First-principles data

Calculations on Sc$_2$InGaN$_4$ in Amm2, orthorhombic (uniaxial strain ∥ [100]: -2.4%) with DFT-r2SCAN yield an a-axis length of 3.335 Å, a unit-cell parameter b of 6.847 Å, a unit cell dimension c of 9.726 Å, a ρ$_{calc}$ of 4.942 g/cm3, an average nearest-neighbor distance of 2.034 Å and a shortest center-to-vertex distance in the N coordination polyhedron of 1.990 Å.